{"formula": "a-InGaZnO4 at a low density of 5.53 g/cm³", "case": "Ga atom (bonded to 5 O; to 4 O without the defect; 3.00 Å from the defect) at interstitial H (charge -1; as a hydroxyl; nearest metals Ga at 2.3 Å, Zn at 2.6 Å, In at 2.8 Å, In at 2.8 Å and Zn at 2.9 Å)", "xc": "HSE06 on r²SCAN geometries", "remark": "such values missed their lab check; a learned potential made the glass; it may ionize in a larger cell; metals trap two of the electrons, and in HSE06 such forms are almost never as stable as charge +1; includes a lasting rearrangement of the glass", "quadrupole interaction constant C_Q of the ⁷¹Ga nucleus [MHz]": -18.4}
{"formula": "amorphous Ga2O3", "case": "Ga atom (bonded to 4 O; 3.77 Å from the defect) at an O vacancy holding one H (charge -1; as H on metal; the missing O was bonded to 3 Ga; nearest metals Ga at 1.3 Å, Ga at 1.8 Å, Ga at 2.5 Å, Ga at 3.0 Å and Ga at 3.1 Å)", "xc": "HSE06 on r²SCAN geometries", "remark": "such values missed their lab check; a learned potential made the glass; metals trap two of the electrons, and in HSE06 such forms are almost never as stable as charge +1", "quadrupole interaction constant C_Q of the ⁷¹Ga nucleus [MHz]": 12.5}
{"formula": "amorphous 2:2:1 indium-gallium-zinc oxide", "case": "Ga atom (bonded to 4 O at 1.82 to 1.84 Å), pristine structure from quench run 4", "xc": "HSE06 on r²SCAN geometries", "remark": "such values missed their lab check; a learned potential made the glass", "quadrupole interaction constant C_Q of the ⁷¹Ga nucleus [MHz]": -16.1}
{"formula": "amorphous 3:1:1 indium-gallium-zinc oxide", "case": "Ga atom (bonded to 4 O; 3.59 Å from the defect) at interstitial H (charge -1; as a hydroxyl; nearest metals Zn at 2.3 Å, Zn at 2.4 Å, Ga at 2.5 Å, Ga at 2.6 Å and In at 2.6 Å)", "xc": "LAK on r²SCAN geometries", "remark": "such values missed their lab check; a learned potential made the glass; it may ionize in a larger cell; metals trap two of the electrons, and in HSE06 such forms are almost never as stable as charge +1", "quadrupole interaction constant C_Q of the ⁷¹Ga nucleus [MHz]": -22.9}
{"formula": "amorphous 1:3:2 indium-gallium-zinc oxide", "case": "Ga atom (with a share of the trapped electrons; neighbours O at 1.83, 1.88 and 1.95 Å; nearest metal Ga at 2.87 Å; 1.61 Å from the defect) at an O vacancy (charge 0; the missing O was bonded to 2 Ga and 1 Zn; nearest metals Ga at 1.6 Å, Ga at 1.7 Å, Zn at 1.8 Å, Ga at 3.7 Å and Zn at 3.9 Å)", "xc": "LAK on r²SCAN geometries", "remark": "such values missed their lab check; a learned potential made the glass", "quadrupole interaction constant C_Q of the ⁷¹Ga nucleus [MHz]": 14.4, "EFG asymmetry parameter η": 0.75}
{"formula": "amorphous 1:2:1 indium-gallium-zinc oxide", "case": "Ga atom (bonded to 5 O; 3.67 Å from the defect) at an O vacancy (charge +2; the missing O was bonded to 1 Ga and 3 Zn; nearest metals Zn at 2.2 Å, Zn at 2.4 Å, Ga at 2.7 Å, Zn at 2.9 Å and In at 3.5 Å)", "xc": "LAK on r²SCAN geometries", "remark": "such values missed their lab check; a learned potential made the glass", "quadrupole interaction constant C_Q of the ⁷¹Ga nucleus [MHz]": -10.5}
{"formula": "amorphous In-Ga oxide (In:Ga = 1:2)", "case": "Ga atom (bonded to 5 O; 2.41 Å from the defect) at interstitial H (charge +1; as a hydroxyl; nearest metals Ga at 2.4 Å, Ga at 2.5 Å, In at 2.6 Å, In at 2.9 Å and In at 3.1 Å)", "xc": "HSE06 on r²SCAN geometries", "remark": "such values missed their lab check; a learned potential made the glass", "quadrupole interaction constant C_Q of the ⁷¹Ga nucleus [MHz]": 10.0}
{"formula": "amorphous 3:1:2 indium-gallium-zinc oxide", "case": "Ga atom (bonded to 4 O; 3.40 Å from the defect) at interstitial H (charge -1; as H on metal; nearest metals Zn at 1.6 Å, Zn at 1.7 Å, Ga at 3.1 Å, In at 3.3 Å and In at 3.3 Å)", "xc": "HSE06 on r²SCAN geometries", "remark": "such values missed their lab check; a learned potential made the glass; usually not the lowest form at this charge", "quadrupole interaction constant C_Q of the ⁷¹Ga nucleus [MHz]": 11.2}
{"formula": "In-Ga-O in the amorphous phase (In:Ga at. ratio 1:5)", "case": "Ga atom (bonded to 5 O; 3.44 Å from the defect) at an O vacancy (charge 0; the missing O was bonded to 4 Ga; nearest metals Ga at 1.3 Å, Ga at 1.6 Å, Ga at 2.3 Å, Ga at 2.3 Å and Ga at 3.4 Å)", "xc": "DFT-r2SCAN", "remark": "such values missed their lab check; a learned potential made the glass", "quadrupole interaction constant C_Q of the ⁷¹Ga nucleus [MHz]": 12.6, "EFG asymmetry parameter η": 0.14}
{"formula": "amorphous 1:4:1 indium-gallium-zinc oxide", "case": "Ga atom (bonded to 4 O; 3.82 Å from the defect) at interstitial H (charge -1; as a hydroxyl; nearest metals Ga at 2.4 Å, Zn at 2.5 Å, Zn at 2.5 Å, Ga at 2.8 Å and In at 3.0 Å)", "xc": "HSE06 on r²SCAN geometries", "remark": "such values missed their lab check; a learned potential made the glass; it may ionize in a larger cell; metals trap two of the electrons, and in HSE06 such forms are almost never as stable as charge +1", "quadrupole interaction constant C_Q of the ⁷¹Ga nucleus [MHz]": -18.2}
{"formula": "amorphous 2:3:1 indium-gallium-zinc oxide", "case": "Ga atom (neighbours O at 1.85, 1.86, 1.86 and 1.86 Å; nearest metal Zn at 2.99 Å; 2.24 Å from the defect) at an O vacancy (charge +2; the missing O was bonded to 1 In, 2 Ga and 1 Zn; nearest metals Ga at 1.9 Å, Ga at 2.2 Å, Zn at 2.3 Å, In at 2.7 Å and Ga at 3.0 Å)", "xc": "DFT-r2SCAN", "remark": "such values missed their lab check; a learned potential made the glass", "quadrupole interaction constant C_Q of the ⁷¹Ga nucleus [MHz]": 16.6, "EFG asymmetry parameter η": 0.72}
{"formula": "amorphous In-Ga-Zn oxide (In:Ga:Zn = 4:2:3)", "case": "Ga atom (bonded to 4 O; 3.82 Å from the defect) at interstitial H (charge +1; as a hydroxyl; nearest metals Ga at 2.4 Å, Zn at 2.5 Å, In at 2.5 Å, Zn at 2.7 Å and In at 2.7 Å)", "xc": "DFT-r2SCAN", "remark": "such values missed their lab check; a learned potential made the glass", "quadrupole interaction constant C_Q of the ⁷¹Ga nucleus [MHz]": 17.4, "EFG asymmetry parameter η": 0.32}